formula; case; functional; remark; result
a-SiO₂ (normal density, bond-switching model); reaction Si-O + HF → Si-F + H-O of one molecule with one Si-O bond, for one representative 1.61 Å Si–O bond, attacked Si coordinated by 4 O, leaving O by 2 Si, Si–O–Si angle 141°; r²SCAN on r²SCAN+rVV10 geometries; "the same calculation in r2SCAN+rVV10 missed its lab check on reaction energies; the glass is a bond-switching model"; energy of reaction from the separated gas molecule and glass, negative when energetically favored 0.30 eV
surface decomposition of SiHI₂* to SiI₂* + H* on the Si termination of CoSi₂(111); -; optB88-vdW//rev-vdW-DF2; not checked against measurements; Δ_rE for separately adsorbed species -0.14 eV
*CH₃C(CH₂)O → *CH₃C(CH)O + *H over Ru(0001); -; optB88-vdW//rev-vdW-DF2; not checked against measurements; Δ_rE for separately adsorbed species -0.33 eV
reaction Ru(EtCp)* → Ru(cyclo[C(CHCH3)CHCHCHCH])* + H* on Al-terminated RuAl(100); -; optB88-vdW//rev-vdW-DF2; this method puts whole depositions too far uphill; Δ_rE for separately adsorbed species 0.56 eV
F-terminated β-Ga₂O₃(010) (11.6 F/nm²); ligand transfer F* + HI → I* + HF, which hands I to a top Ga atom (originally bonded to 3 F and 2 O), surface unit cell of 1.37 nm²; r²SCAN+rVV10; "not checked against measurements; the ligand ends on another atom; the surface is metastable, as it has a lower form"; "ΔE_r from isolated reactants to desorbed products -0.55 eV; desorption energy of the volatile product 0.79 eV"
conversion of adsorbed CH₃CH₂OH and adsorbed chlorine into adsorbed CH₃CH₂O and adsorbed HCl on Ir(111); -; RPBE//rev-vdW-DF2; not checked against measurements; Δ_rE for separately adsorbed species 1.25 eV
the reaction CF2O* → CFO* + F* on W(110); -; r²SCAN+rVV10//rev-vdW-DF2; not checked against measurements; Δ_rE for separately adsorbed species -1.98 eV
N₂* dissociation into 2 N* on the Al/Rh-terminated RhAl(110) surface; -; optB88-vdW//rev-vdW-DF2; not checked against measurements; Δ_rE for separately adsorbed species 0.49 eV
hydroxylated α-Al2O3(0001), with 15.3 bridging OH per nm²; "reaction O-H* + O-AlMeCl* → (O)2AlCl* + CH4 (later ligand exchange; following O-H* + AlMe2Cl → O-AlMeCl* + CH4; the grafted Al is bonded to one O and two OH of the surface), 1.37 nm² cell"; r²SCAN+rVV10; not checked against measurements; "reaction energy with products at infinite separation -1.30 eV; energy of reaction to the adsorbed products (desorption not included) -1.50 eV; desorption energy of the gas-phase product 0.19 eV"
dissociation of adsorbed Ni(CO)₃ into adsorbed Ni(CO)₂ and CO on the Si-terminated NiSi₂(111) surface; -; optB88-vdW//rev-vdW-DF2; this method puts whole depositions too far uphill; Δ_rE for separately adsorbed species 0.31 eV
cyclo[CH(CH₂CH₃)CH₂CH₂CH₂CH₂]* to cyclo[C(CH₂CH₃)CH₂CH₂CH₂CH₂]* + H* over Ru/Si-terminated CsCl-type RuSi(110); -; RPBE//rev-vdW-DF2; not checked against measurements; Δ_rE for separately adsorbed species 1.02 eV
Si0.5Ge0.5(100)-(2×1), with one F on each dimer atom; "etch step (*Si)GeF3 + F(g) → *Si• + GeF4(g) (F• breaking the last Ge-Si back bond, from the Ge side; once the site has reacted with 2 F2), at a site where one Ge atom starts bonded to F at 1.70, F at 1.74, F at 1.75, Si at 2.38 Å, 1.22 nm² cell"; HSE06-D3(BJ)//r²SCAN+rVV10; "not checked against measurements; one random arrangement of the alloy"; ΔE_r from isolated reactants to desorbed products -2.75 eV
reaction TaCp(CO)* → Ta(Cp)* + CO* on Al-terminated Al3Ta(110); -; r²SCAN+rVV10//rev-vdW-DF2; this method puts whole depositions too far uphill; Δ_rE for separately adsorbed species 1.24 eV
a-Si₃N₄ with 4.3 NH₂/nm² and 4.3 NH/nm²; "reaction N-H* + Hf(OtBu)4 → N-Hf(OtBu)3* + tBuOH (Hf(OtBu)4 = tetrakis(tert-butoxo)hafnium) at a full inhibitor layer of acetylacetone (enol) (bound by Hacac + NH2* → C5H7O2* + NH3; 3.4 per nm²), less one molecule per cell,, 1.16 nm² surface unit cell"; r²SCAN+rVV10; "not checked against measurements; its edge-sharing tetrahedra may be unusually reactive; one patch of a glass that a learned potential made; the slab has a lower form"; "energy change of reaction from isolated reactants to adsorbed products 2.48 eV; overall energy change of reaction from isolated reactants to isolated products 1.37 eV"
Si(111) capped by a monolayer of Cl, one on each topmost Si; "etch step Cl(g) → Cl (on the site's own Si), with the surface's Si-Si and Si-Si (the named bond) parted (the first reaction of Cl• near the Si-Si back bond of (*Si)2SiCl2; once the site has reacted with 1 Cl2), surface unit cell of 1.15 nm²"; HSE06-D3(BJ)//r²SCAN+rVV10; "not checked against measurements; an adsorbed atom starts beneath the surface; includes the strain of a crowded layer; its electronic state is in doubt; without the halogen atom's spin-orbit coupling"; reaction energy referenced to the separated reactants -2.28 eV
AlN glass; reaction Al-N + HBr → Al-Br + H-N of one molecule with one Al-N bond, mean from a sample of 3 typical bonds; r²SCAN on r²SCAN+rVV10 geometries; "the same calculation in r2SCAN+rVV10 missed its lab check on reaction energies; a learned potential made the glass; the search is unsure in glasses with a metal; at some sites the attacked bond doesn't fully break; at some sites it includes a lasting rearrangement of the glass"; energy of reaction from the separated gas molecule and glass, negative when energetically favored 3.88 eV
MgAl₂O₄ glass; reaction Mg-O + H2O → Mg-OH + H-O of one molecule with one Mg-O bond, attack at Mg in 5-fold O coordination, breaking a typical 2.08 Å bond to O, which has 1 Al and 3 Mg nearest neighbors and bond angles of 89°, 109° and 128° with that bond; PBE0-D3(BJ) on r²SCAN+rVV10 geometries; "the same calculation in r2SCAN+rVV10 missed its lab check on reaction energies; a learned potential made the glass; other bonds change too; the search is unsure in glasses with a metal"; energy of reaction from the separated gas molecule and glass, negative when energetically favored 0.70 eV
hydroxylated (-111) surface of monoclinic ZrO₂, with 4.5 bridging OH groups per nm²; "reaction Hf(NEtMe)4 → Hf(NEtMe)3* + NEtMe* (with further changes of bonds; Hf(NEtMe)4 = tetrakis(ethylmethylamido)hafnium), 1.33 nm² surface unit cell"; HSE06-D3(BJ)//r²SCAN+rVV10; "not checked against measurements; other bonds change too"; reaction energy to the adsorbed products relative to the separated reactants (annealed surface) -4.94 eV
conversion of adsorbed NH₃ and adsorbed iodine into adsorbed NH₂ and adsorbed HI on Cu(111); -; rev-vdW-DF2; not checked against measurements; Δ_rE for separately adsorbed species 2.14 eV
the reaction TiI2* → TiI* + I* on Al-terminated Al3Ti(110); -; r²SCAN+rVV10//rev-vdW-DF2; this method puts whole depositions too far uphill; Δ_rE for separately adsorbed species 0.50 eV
transfer of one H atom from adsorbed Cp to the Rh(211) surface to leave adsorbed cyclo[CCHCHCHCH]; -; r²SCAN+rVV10//rev-vdW-DF2; "not checked against measurements; the slab's lower magnetic state isn't used"; Δ_rE for separately adsorbed species -0.07 eV
reaction Rh(acac)2* → Rh(acac)* + acac* on Si-terminated MnP-type RhSi(011) (axes b < a < c); acac: acetylacetonate; optB88-vdW//rev-vdW-DF2; this method puts whole depositions too far uphill; Δ_rE for separately adsorbed species -0.70 eV
surface reaction Al(C₂H₅)₂I_ads → Al(C₂H₅)₂_ads + I_ads on Al₃Sc(111), Al/Sc termination; -; rev-vdW-DF2; "this method puts whole depositions too far uphill; an adsorbate has partly split"; Δ_rE for separately adsorbed species -0.05 eV
cyclo[C(CH₂CH₃)(SiCl₂)CHCHCHCH]* → cyclo[C(CH₂CH₃)(SiCl)CHCHCHCH]* + Cl* on δ-Ni₂Si(100) with Ni termination, lattice axes ordered b < a < c; -; rev-vdW-DF2; not checked against measurements; Δ_rE for separately adsorbed species -0.02 eV
the reaction MoF3* → MoF2* + F* on Mo(110); -; optB88-vdW//rev-vdW-DF2; this method puts whole depositions too far uphill; Δ_rE for separately adsorbed species -0.47 eV
the reaction COOH* → CO2* + H* on Co/Si-terminated CoSi(100); -; r²SCAN+rVV10//rev-vdW-DF2; "not checked against measurements; the slab's lower magnetic state isn't used"; Δ_rE for separately adsorbed species 0.28 eV
surface decomposition of SiF₃* to SiF₂* + F* on the Si termination of Mo₃Si(110); -; rev-vdW-DF2; not checked against measurements; Δ_rE for separately adsorbed species 0.35 eV
PtSi(011) surface reaction cyclo[C(CH₃)CH₂CH₂CH₂CH₂]* → cyclo[C(CH₃)CH₂CH₂CH₂CH]* + H* (silicon termination, unit cell with b < a < c); -; r²SCAN+rVV10//rev-vdW-DF2; not checked against measurements; Δ_rE for separately adsorbed species -0.49 eV
the reaction WBr* → W* + Br* on Si-terminated tetragonal WSi2(112); -; r²SCAN+rVV10//rev-vdW-DF2; this method puts whole depositions too far uphill; Δ_rE for separately adsorbed species 1.06 eV
breakdown of Ti(NH₂)F₄ already adsorbed on N/Ti-terminated TiN(100) into TiF₄* and NH₂*; -; rev-vdW-DF2; this method puts whole depositions too far uphill; Δ_rE for separately adsorbed species 0.50 eV
*CH₃C(O)CHC(CH₂)O → *CH₂C(O)CHC(CH₂)O + *H over Co(0001); -; optB88-vdW//rev-vdW-DF2; not checked against measurements; Δ_rE for separately adsorbed species -0.01 eV
reaction SiCH3* + H* → CH4* + Si* on Si-terminated tetragonal MoSi2(112) precovered with 14.5 O per nm²; 1.24 nm² surface supercell; optB88-vdW//rev-vdW-DF2; "not checked against measurements; the surface itself rearranges; the layer rearranges into a higher form than its reference, and a lower one may exist; the layer has a lower arrangement that the search missed; may include a further rebuilding of the surface; the products may have a lower form, or attract"; Δ_rE for separately adsorbed species 1.10 eV